Simulation summary

## monoclinic hafnium oxide (P2_1/c), interstitial Ta
r2SCAN meta-GGA results
remark: the spin is unsure; a lower state may be missing
Ta site-projected magnetic moment inside the PAW augmentation sphere, defect charge +4: 0.49 Bohr magnetons
Ta site-projected magnetic moment inside the PAW augmentation sphere, defect charge +2: 0.45 Bohr magnetons
Ta site-projected magnetic moment inside the PAW augmentation sphere, defect charge 0: 0.31 Bohr magnetons

## beta-silicon nitride (P6_3/m), Si-site Ta
r2SCAN meta-GGA results
remark: the spin is unsure; this charge state isn't settled
Ta site-projected magnetic moment inside the PAW augmentation sphere, defect charge 0: 0.57 Bohr magnetons
Ta site-projected magnetic moment inside the PAW augmentation sphere, defect charge -4: 0.54 Bohr magnetons

## ScAl7N8 (Cm), interstitial Ta, an ordered alloy
r2SCAN meta-GGA results
remark: the spin is unsure; a lower state may be missing
Ta site-projected magnetic moment inside the PAW augmentation sphere, defect charge +3: 1.07 Bohr magnetons
Ta site-projected magnetic moment inside the PAW augmentation sphere, defect charge 0: 0.34 Bohr magnetons
Ta site-projected magnetic moment inside the PAW augmentation sphere, defect charge -2: 0.37 Bohr magnetons

## CuAu-ordered Ga0.5Al0.5As, interstitial Ta, an ordered alloy
r2SCAN meta-GGA results
remark: the spin is unsure; a lower state may be missing
Ta site-projected magnetic moment inside the PAW augmentation sphere, defect charge 0: 0.55 Bohr magnetons

## tetragonal barium titanate, interstitial Ta
r2SCAN meta-GGA results
remark: the perfect host is probably unstable at 0 K; a lower state may be missing; the spin is unsure; the guest may have taken a host atom's site; this charge state isn't settled
Ta site-projected magnetic moment inside the PAW augmentation sphere, defect charge +4: 0.00 Bohr magnetons